Calculated properties

Q: What does PBE0-D3(BJ) give for gaseous IrI3 (remark: a ground state's spin is unsure)?
A: The Ir-I distance (centre to ligand) is 2.482 Å, the intrinsic atomic orbital charge on the central Ir is 0.36 e and the Bader charge on the central Ir is 0.25 e.

Task: estimate the ωB97X-D3(BJ) result for the gas-phase ligand exchange IrF6 + SiH2I2 → IrF5I + SiH2FI.
Answer: Ir-I distance (new bond in the first product) 2.56 Å, Ir-I Mayer bond order (new bond in the first product) 0.92, Hirshfeld charge on the Ir in the first product 0.63 e, Si-F distance (new bond in the second product) 1.60 Å, Si-F Mayer bond order (new bond in the second product) 1.11 and Hirshfeld charge on the Si in the second product 0.39 e